Task: estimate the DFT-r2SCAN result for CoNi3Si8 (space group Pm-3m).
Answer: Co-projected mean phonon frequency 266 cm^-1, Ni-projected mean phonon frequency 240 cm^-1 and Si-projected mean phonon frequency 326 cm^-1

Task: estimate the DFT-r2SCAN result for thiogallate-type cadmium aluminum sulfide.
Answer: Cd-projected mean phonon frequency 98 cm^-1, Al-projected mean phonon frequency 332 cm^-1 and S-projected mean phonon frequency 258 cm^-1

Q: What does r2SCAN+U give for Mn2CrSbO6 (space group P21/c)?
A: The Mn-projected mean phonon frequency is 184 cm^-1, the Cr-projected mean phonon frequency is 306 cm^-1, the Sb-projected mean phonon frequency is 244 cm^-1 and the O-projected mean phonon frequency is 440 cm^-1.

Q: What does DFT-r2SCAN give for MgN2Zr (space group R-3m, No. 166)?
A: The Mg-projected mean phonon frequency is 280 cm^-1, the Zr-projected mean phonon frequency is 215 cm^-1 and the N-projected mean phonon frequency is 486 cm^-1.

Q: What does DFT-r2SCAN give for Ba2RhOF6 (space group Cc)?
A: The Ba-projected mean phonon frequency is 101 cm^-1, the Rh-projected mean phonon frequency is 262 cm^-1, the O-projected mean phonon frequency is 452 cm^-1 and the F-projected mean phonon frequency is 268 cm^-1.

Task: estimate the DFT-r2SCAN result for Ba2ZnSbO6 (space group R-3m).
Answer: mean vibrational frequency 279 cm^-1, θD (from mean phonon frequency) 535 K, width of the largest phonon bandgap 76 cm^-1, zero-point energy 51.9 meV/atom and gravimetric heat capacity at constant volume (298 K) 0.373 J g⁻¹ K⁻¹

Task: estimate the DFT-r2SCAN result for Ag2F5Pd (space group C2/c, No. 15).
Answer: Ag-projected mean phonon frequency 83 cm^-1, Pd-projected mean phonon frequency 226 cm^-1 and F-projected mean phonon frequency 260 cm^-1

Task: estimate the DFT-r2SCAN result for AgAlSe2 (space group P3m1).
Answer: Ag-projected mean phonon frequency 58 cm^-1, Al-projected mean phonon frequency 253 cm^-1 and Se-projected mean phonon frequency 149 cm^-1

Task: estimate the r2SCAN+rVV10 result for C4H6ClN3Zn (space group P21/c, No. 14).
Answer: Zn-projected mean phonon frequency 185 cm^-1, C-projected mean phonon frequency 852 cm^-1, N-projected mean phonon frequency 755 cm^-1, H-projected mean phonon frequency 1621 cm^-1 and Cl-projected mean phonon frequency 153 cm^-1

Q: What does DFT-r2SCAN give for Ca2P2Zn (space group Cmc21, No. 36)?
A: The Ca-projected mean phonon frequency is 181 cm^-1, the Zn-projected mean phonon frequency is 137 cm^-1 and the P-projected mean phonon frequency is 243 cm^-1.

Task: estimate the r2SCAN+rVV10 result for PrRbS2 (space group R-3m, No. 166).
Answer: Rb-projected mean phonon frequency 82 cm^-1, Pr-projected mean phonon frequency 111 cm^-1 and S-projected mean phonon frequency 206 cm^-1

Q: What does r2SCAN+rVV10 give for CrS4Se2W2 (space group R3m, No. 160)?
A: The mean vibrational frequency is 253 cm^-1, the θD (from mean phonon frequency) is 486 K, the width of the largest phonon bandgap is 80 cm^-1, the zero-point energy is 47.1 meV/atom and the gravimetric heat capacity at constant volume (298 K) is 0.276 J g⁻¹ K⁻¹.

Q: What does DFT-r2SCAN give for Ca2LaNbO6 (space group R3, No. 146)?
A: The Ca-projected mean phonon frequency is 229 cm^-1, the La-projected mean phonon frequency is 130 cm^-1, the Nb-projected mean phonon frequency is 244 cm^-1 and the O-projected mean phonon frequency is 386 cm^-1.

Q: What does DFT-r2SCAN give for IrNa3O4 (space group Cmmm, No. 65)?
A: The Na-projected mean phonon frequency is 224 cm^-1, the Ir-projected mean phonon frequency is 190 cm^-1 and the O-projected mean phonon frequency is 446 cm^-1.

Task: estimate the DFT-r2SCAN result for Ag3F6Na3O6W2 (space group R-3, No. 148).
Answer: Na-projected mean phonon frequency 175 cm^-1, Ag-projected mean phonon frequency 78 cm^-1, W-projected mean phonon frequency 190 cm^-1, O-projected mean phonon frequency 435 cm^-1 and F-projected mean phonon frequency 287 cm^-1

Task: estimate the r2SCAN+rVV10 result for CdInSbS (space group R3m).
Answer: Cd-projected mean phonon frequency 86 cm^-1, In-projected mean phonon frequency 124 cm^-1, Sb-projected mean phonon frequency 129 cm^-1 and S-projected mean phonon frequency 217 cm^-1

Q: What does r2SCAN+rVV10 give for CdMgSe4Zn2 (space group I-42m, No. 121)?
A: The Mg-projected mean phonon frequency is 259 cm^-1, the Cd-projected mean phonon frequency is 104 cm^-1, the Zn-projected mean phonon frequency is 142 cm^-1 and the Se-projected mean phonon frequency is 152 cm^-1.

Task: estimate the r2SCAN+rVV10 result for Br6Na3Sm (space group R-3, No. 148).
Answer: Na-projected mean phonon frequency 145 cm^-1, Sm-projected mean phonon frequency 108 cm^-1 and Br-projected mean phonon frequency 89 cm^-1

Task: estimate the DFT-r2SCAN result for La2OS2 (space group Pnma).
Answer: La-projected mean phonon frequency 121 cm^-1, O-projected mean phonon frequency 350 cm^-1 and S-projected mean phonon frequency 205 cm^-1

Q: What does r2SCAN+rVV10 give for C2HK5N4 (space group P4/ncc, No. 130)?
A: The K-projected mean phonon frequency is 125 cm^-1, the C-projected mean phonon frequency is 847 cm^-1, the N-projected mean phonon frequency is 496 cm^-1 and the H-projected mean phonon frequency is 649 cm^-1.

Task: estimate the r2SCAN+rVV10 result for ordered Ga0.5Al0.5Sb (space group I-42d, No. 122).
Answer: Ga-projected mean phonon frequency 163 cm^-1, Al-projected mean phonon frequency 280 cm^-1 and Sb-projected mean phonon frequency 126 cm^-1

Task: estimate the DFT-r2SCAN result for ClO3SrV (space group Pnma, No. 62).
Answer: Sr-projected mean phonon frequency 108 cm^-1, V-projected mean phonon frequency 372 cm^-1, O-projected mean phonon frequency 442 cm^-1 and Cl-projected mean phonon frequency 165 cm^-1

Q: What does DFT-r2SCAN give for CaNb2O11P2 (space group C2/c, No. 15)?
A: The Ca-projected mean phonon frequency is 209 cm^-1, the Nb-projected mean phonon frequency is 257 cm^-1, the P-projected mean phonon frequency is 643 cm^-1 and the O-projected mean phonon frequency is 482 cm^-1.

Q: What does DFT-r2SCAN give for Li3Sc(BO3)2 (space group P21/c)?
A: The Li-projected mean phonon frequency is 394 cm^-1, the Sc-projected mean phonon frequency is 287 cm^-1, the B-projected mean phonon frequency is 898 cm^-1 and the O-projected mean phonon frequency is 490 cm^-1.

Q: What does DFT-r2SCAN give for Ag2CaSe2 (space group P-3m1, No. 164)?
A: The Ag-projected mean phonon frequency is 69 cm^-1, the Ca-projected mean phonon frequency is 158 cm^-1 and the Se-projected mean phonon frequency is 130 cm^-1.

Task: estimate the r2SCAN+U result for KMnCl3·2H2O (space group P-1, No. 2).
Answer: K-projected mean phonon frequency 97 cm^-1, Mn-projected mean phonon frequency 159 cm^-1, O-projected mean phonon frequency 380 cm^-1, H-projected mean phonon frequency 1648 cm^-1 and Cl-projected mean phonon frequency 141 cm^-1

Task: estimate the DFT-r2SCAN result for Li2CdGeS4 (space group Pmn21).
Answer: Li-projected mean phonon frequency 336 cm^-1, Cd-projected mean phonon frequency 95 cm^-1, Ge-projected mean phonon frequency 212 cm^-1 and S-projected mean phonon frequency 243 cm^-1

Task: estimate the DFT-r2SCAN result for CaTi2O4-type magnesium aluminium oxide.
Answer: Mg-projected mean phonon frequency 308 cm^-1, Al-projected mean phonon frequency 431 cm^-1 and O-projected mean phonon frequency 513 cm^-1

Q: What does DFT-r2SCAN give for AsCeRh (space group Pnma, No. 62)?
A: The Ce-projected mean phonon frequency is 104 cm^-1, the Rh-projected mean phonon frequency is 115 cm^-1 and the As-projected mean phonon frequency is 164 cm^-1.

Q: What does DFT-r2SCAN give for lithium orthoplumbate (Li4PbO4) (space group Cmcm, No. 63)?
A: The Li-projected mean phonon frequency is 444 cm^-1, the Pb-projected mean phonon frequency is 120 cm^-1 and the O-projected mean phonon frequency is 391 cm^-1.

Task: estimate the DFT-r2SCAN result for Mg6ZrS8 (space group Fm-3m).
Answer: Mg-projected mean phonon frequency 214 cm^-1, Zr-projected mean phonon frequency 152 cm^-1 and S-projected mean phonon frequency 234 cm^-1

Task: estimate the r2SCAN+rVV10 result for BaLa2MnSe5 (space group I4/mcm, No. 140).
Answer: Ba-projected mean phonon frequency 66 cm^-1, La-projected mean phonon frequency 103 cm^-1, Mn-projected mean phonon frequency 184 cm^-1 and Se-projected mean phonon frequency 124 cm^-1